{"formula": "bare Mo(110)", "case": "reaction SiMe3(OMe) → SiMe3* + OMe* (SiMe3(OMe) = methoxytrimethylsilane), 1.12 nm² cell", "xc": "optB88-vdW//r²SCAN+rVV10", "remark": "not checked against measurements", "energy of the adsorbed products relative to the separated reactants, with surface annealing [eV]": -1.86}